- Zr5Ga2Sb in #69, point defect Ge_Sb, 1 of 4 replaced: HSE06 average DOS within approximately ±0.4 eV of the Fermi level 0.835 states/eV per atom
- MgAg3ZnGa in #11: r2SCAN+D3(BJ)-ATM average DOS within approximately ±0.4 eV of the Fermi level 0.241 states/eV per atom
- Y8IrZn2 in #2, neutral point defect Ir_i, 33-site supercell: HSE12 average DOS within approximately ±0.4 eV of the Fermi level 0.551 states/eV per atom
- SnSi5 in #36, point defect In_Si (site 2 of 5), 1 of 30 replaced: HSE06 average DOS within approximately ±0.4 eV of the Fermi level 0.076 states/eV per atom
- ordered Sn0.4Si0.6 in #8, neutral point defect V_Si (site 2 of 6), 30-site supercell: r²SCAN (remark: doubtful: a label or description may not fit the structure that was computed) average DOS within approximately ±0.4 eV of the Fermi level 0.160 states/eV per atom
- Ca3Au9Sn2 in #12, point defect Sc_Ca (18-fold site), 1 of 6 replaced: HSE06 average DOS within approximately ±0.4 eV of the Fermi level 0.337 states/eV per atom
- post-perovskite CaRhO3: r²SCAN average DOS within approximately ±0.4 eV of the Fermi level 0.294 states/eV per atom, spin polarization near the Fermi level -71.00 %, largest on-site spin moment 0.583 μ_B
- PdCuSn4 in #69, neutral point defect Cu_Sn, 24-site supercell: PBEsol average DOS within approximately ±0.4 eV of the Fermi level 0.421 states/eV per atom
- RuRhPt2Al4 in P4mm, neutral Al vacancy (next to 6 Al, 4 Pt and 4 Ru), 32-atom cell: HSE06 average DOS within approximately ±0.4 eV of the Fermi level 0.228 states/eV per atom
- Zr2Ti4NbN7 in R-3m: PBEsol average DOS within approximately ±0.4 eV of the Fermi level 0.392 states/eV per atom, G_Hill 180.3 GPa, E_VRH 448.2 GPa, elastic stiffness constant C11 513.4 GPa, elastic stiffness constant C12 151.3 GPa, elastic stiffness constant C13 200.7 GPa
- VZn2Ga in #123: BEEF-vdW average DOS within approximately ±0.4 eV of the Fermi level 0.431 states/eV per atom, G_Hill 73.18 GPa, E_VRH 180.6 GPa, elastic stiffness constant C11 199.8 GPa, elastic stiffness constant C12 77.01 GPa, elastic stiffness constant C13 66.92 GPa
- Au5Cu3Sn8 in P-3m1, neutral B interstitial, 48-atom cell: HSE06 average DOS within approximately ±0.4 eV of the Fermi level 0.313 states/eV per atom